Simulation summary

crystal	space group	system	method	remark	energy of formation [eV/atom]	measured
monoclinic Y2TaNbO8	P2	(1,1) superlattice	WC	doubtful: it includes the strain energy of another functional's geometry	-3.3	-
SrSeS	Cmmm	1 + 1 superlattice	r2SCAN	-	-1.5	-
tetragonal ordered ZnS0.5Te0.5	P-4m2	-	SevenNet-l3i5 (machine-learned potential)	-	-0.6	-
monoclinic Sn4SSeTe2	Pm	-	rev-vdW-DF2	-	-0.4	-
orthorhombic NaAgAuAs	Amm2	(1,1) superlattice	r2SCAN	doubtful: it includes the strain energy of another functional's geometry	-0.3	-
trigonal ordered In0.5Ga0.5Sb	P3m1	(4,4) superlattice	PBEsol+D3(BJ)	doubtful: it includes the strain energy of another functional's geometry	0.0	-
WMoSe4	P-6m2	-	SevenNet-0+D3(BJ) (machine-learned potential)	-	-0.7	-
chalcopyrite silver gallium diselenide	-	-	PBEsol	-	-0.4	formation enthalpy -239.4 kJ/mol (298 K, EMF)
PdSnTe2	P21/m	-	PET-OMAD-S (machine-learned potential)	-	-0.2	-
CsKAl2F8	P-4m2	2 + 2 superlattice	PBEsol	-	-3.2	-
orthorhombic K2La2BiSb	Imm2	(1,1) superlattice	PBEsol	-	-0.4	-
Mo2W2S4Se3Te	Pm	2 + 2 superlattice	rSCAN	doubtful: it includes the strain energy of another functional's geometry	-0.7	-